DFT results

ordered ZnSe0.8Te0.2 (I-4m2, no. 119) (+2% biaxial (100) strain at constant perpendicular cell length) was studied in PET-OMAD-S+D3(BJ) (machine-learned potential), where its elastic strain energy equals 8.162 meV/atom and its average of the two in-plane principal stresses (tension taken as positive) equals 2.756 GPa. CdMgS3Zn (R3m, no. 160) (+1% strain applied along the [11-20] axis) was studied in DFT-r2SCAN, where its elastic strain energy equals 0.425 meV/atom and its axial stress under uniaxial loading (tensile positive) equals 0.601 GPa. O6Sc2Sr3 (I4/mmm, no. 139) was studied in HSE06+BSE, where its ground-state direct-exciton binding energy equals 0.722 eV and its 589 nm refractive index with excitonic contributions included equals 1.979. YCs2BiSeS3 (Pm) was studied in PET-OMAD-S (machine-learned potential), where its lowest zone-center optical phonon frequency (negative if imaginary) equals 39.79 cm-1. In the lab, GaLiSe2 (Pna21) shows a band gap of 3.34 eV (single crystal, 298 K). Within DFT-PBEsol, GaLiSe2 (P-4m2, no. 115) is found to have a calculated band gap Eg of 1.29 eV. Within DFT (LDA), CdPb2SeTe2 (Imm2, no. 44) is found to have a volume per atom of 28.5 Å³ per atom. In4N2PSb (Cm, no. 8) was studied in DFT-PBEsol, where its average DOS within approximately ±0.2 eV of the Fermi level equals 0.209 states/eV per atom, its G_Hill equals 24.13 GPa, its modulus of elasticity (Hill average) equals 65.03 GPa, its Poisson's ratio νH in the Hill approximation equals 0.347, its empirically predicted hardness HV equals 3.643 GPa and its polycrystalline longitudinal sound velocity equals 4.119 km s⁻¹. Within BLYP, ordered Zr0.5Hf0.5N (P-6m2, no. 187) (fixed ZrMoN2 cell) is found to have an average DOS within approximately ±0.2 eV of the Fermi level of 0.313 states/eV per atom and a mean Fermi speed of 5.009 10⁵ m/s. Within WC, GaO4V (Cmcm, no. 63) is found to have an electron effective mass m* of 2.75 mₑ. Within MACE-MPA-0 (machine-learned potential), AlIr2SiSr2 (P4mm, no. 99) is found to have a volume per atom of 24.2 Å³ per atom. Within r²SCAN+SOC, ordered Al0.25In0.75Se (Pm-3m, no. 221) (remark: doubtful: the cell and its end members may not have kept one structure) is found to have an enthalpy of mixing ΔH_mix from the Fm-3m end members InSe and AlSe of 35.59 meV/atom. BeCd2SSe2 (P3m1, no. 156) was studied in DFT-r2SCAN, where its calculated lowest direct band-gap energy E_dir equals 1.008 eV. Within r²SCAN+D3(BJ), S5SeSn2Zr (P3m1, no. 156) (under biaxial strain of -1.6% in the (0001) plane) is found to have an elastic strain energy of 6.231 meV/atom and an average of the two in-plane principal stresses (tension taken as positive) of -2.730 GPa. Within PET-OMat-S (machine-learned potential), GaAlAsSb (P3m1) (-3.6% biaxial strain in the (0001) plane) is found to have a volume per atom of 25.2 Å³ per atom. Within MS-PBEl, Ag3Pt (Pm-3m, no. 221) (+2% strain applied along the [111] axis) is found to have a volume per atom of 16.5 Å³ per atom. Ga3Ge3LuO14Si (C2/m, no. 12) was studied in DFT-HSE06, where its calculated band gap Eg equals 3.04 eV.